Na2RbPS4 in I-42m, no. 121 by SOGGA → ΔH_f -0.90 eV atom⁻¹
Ti2Au2CuZnAl2 in P-4m2, no. 115 by WC (remark: doubtful: it includes the strain energy of another functional's geometry) → ΔH_f -0.37 eV atom⁻¹